First-principles data

Experiment gives bulk AlP (zincblende, F-43m) a band gap of 2.45 eV (298 K, indirect). According to PBEsol, a (0001) slab of AlP (aluminum monophosphide) (space group R-3m) (19.7 Å film) has a calculated band gap of 0.00 eV.

According to LDA, NaLi3H4 (space group Pm-3m) (remark: doubtful: it includes the strain energy of another functional's geometry) has an energy of mixing from NaH and LiH in the Fm-3m structure of 59.59 meV/atom.

According to PBE+D3, LiGaAsI (space group R3m) has a hole mass (harmonic mean over directions) of 0.156 m_e.

According to r2SCAN, La substituting for Ba (next to 3 S and 3 Se) in Ba3S2Se (space group P-6m2) (16.7% La) (remark: doubtful: the moment doesn't fit the electron count, so bands are partly filled on this k-mesh) has a net spin moment of the cell of 0.500 μB and a largest spin moment on one atom of 0.136 μB.

According to AM05, Cr substituting for Mo in Mo3InSe3 (space group P63/m) (1 in 12) (remark: doubtful: it includes the strain energy of another functional's geometry) has a substitution energy of 0.27 eV.

According to PBEsol, Ni2GeSi(100) (space group P21) (4.6 Å film) has a mean distance to the nearest neighbour of 2.331 Å, a distance between the film's outermost nuclei of 3.201 Å and a shortest distance between two atoms of 2.272 Å.

At the PBEsol level, Cl replacing Se (Cl_Se) in MgSc2Se4 (magnesium scandium selenide) (space group I41/amd) (1 in 16) (remark: doubtful) shows a net spin moment of the cell of 0.350 μB and a largest spin moment on one atom of 0.029 μB.

Experimentally, GaP (F-43m) has an ionisation energy of 5.86 eV. At the PBE level, wurtzite gallium monophosphide(11-20) (5.7 Å film) shows an ionization energy of 5.61 eV.

At the HSE06@PBE level, InGa3Al2P6 (space group Pmm2) shows a calculated widest gap near the Fermi level of 2.087 eV and a calculated gap between filled and empty levels of 2.087 eV.

According to PET-OMAD-S (machine-learned potential), HfTiN (space group Pmn21) has a volume of 13.5 Å³/atom.

According to PBE, GeSi5 (space group I-4m2) has a calculated smallest direct gap of 0.651 eV.

According to r2SCAN+D3(BJ), a sheet of NbWS3Se (space group Cm) (1 layer) (remark: doubtful) has a work function of 6.00 eV.